crystal & symmetry & functional & result \\
\hline
β-AgLi & #221 & DFT-r2SCAN & modulus of rigidity (G) 13 GPa; elastic modulus 36 GPa \\
Cr$_3$La$_3$O$_8$ & #47 & DFT-r2SCAN & computed electronic band gap 0.00 eV \\